Calculated properties

According to DFT-PBEsol, an interstitial H at the Σ11 symmetric tilt grain boundary (113)[1-10] in CoSi2 with the fluorite (CaF2) structure (area per solute atom of 0.94 nm²) (remark: not checked against measurements) has a segregation energy from an interstitial site in bulk CoSi2 (negative if bound) (most stable site) of -0.45 eV.
According to RPBE, interstitial F at the Si-terminated CoSi2(111)/Ta-terminated WC-type TaN(0001) coincidence interface (areal solute density 1/0.86 nm⁻², commensurate 7:12 surface cells, θ = 10.9°, ε(TaN) = -2.2%, -2.2%) (remark: not checked against measurements; an idealized interface, with no sites tried inside the TaN) has a segregation energy from an interstitial site in bulk CoSi2 (negative if bound) (most stable site) of -1.90 eV.
At the RPBE+D4 level, interstitial B at the coincidence interface of Si-terminated CoSi2(111) with two sheets of graphene (one solute atom per 1.10 nm², matched at 3:7 surface cells, rotated by 10.9°, graphene strained by 0.1% and 0.1%) (remark: not checked against measurements; an idealized interface, with no sites tried inside the graphene) shows a segregation energy from an interstitial site in bulk CoSi2 (negative if bound) (most stable site) of -1.74 eV.
According to DFT (r2SCAN), interstitial O at the coincidence interface of Si-terminated CoSi2(111) with β-Si3N4(0001) (most stable interstitial site, one solute atom per 0.49 nm², matched at 4:1 surface cells, rotated by 0°, Si3N4 strained by -1.2% and -1.2%) (remark: not checked against measurements; an idealized interface, with no sites tried inside the Si3N4) has a segregation energy from an interstitial site in bulk CoSi2 (negative if bound) of -2.36 eV.
At the DFT (r2SCAN) level, B in an interstitial site at the Si-terminated CoSi2(111)–Ru(0001) coincidence boundary (Γ = 1/0.86 atoms/nm², 7:13 interface supercell, twisted by 5.2°, Ru lattice strained 2% and 2%) (remark: not checked against measurements; an idealized interface, with no sites tried inside the Ru) shows a segregation energy from an interstitial site in bulk CoSi2 (negative if bound) (most stable site) of -2.73 eV.
At the DFT (r2SCAN) level, interstitial F at the coincidence interface of Si-terminated CoSi2(111) with Si-terminated 3C-SiC(111) (one solute atom per 1.10 nm², matched at 9:13 surface cells, rotated by 13.9°, SiC strained by 1.5% and 1.5%) (remark: not checked against measurements; an idealized interface, with no sites tried inside the SiC) shows a segregation energy from an interstitial site in bulk CoSi2 (negative if bound) (most stable site) of -3.08 eV.